compound, system, method, remark, result
bare Pt(111), "ordered monolayer of the alkyne C10H18 (R-C≡CH → RCC* + ½ H2, R = octyl), 4.28 molecules per nm², 2 per cell", BEEF-vdW on rev-vdW-DF2 geometries, this kind of calculation missed its lab check; such changes were mostly too negative, change in work function on coating -2.35 eV
pristine anatase TiO2(101), "ordered monolayer of the carboxylic acid C7HF5O2 (R-COOH → RCOO* + H*, R = pentafluorophenyl, H* on a surface anion), Γ = 3.45 molecules nm⁻², 2/cell", r2SCAN+rVV10 on rev-vdW-DF2 geometries, this kind of calculation missed its lab check; such changes were mostly too negative, "change in work function on coating (the step in the vacuum level, with no band bending) 0.00 eV"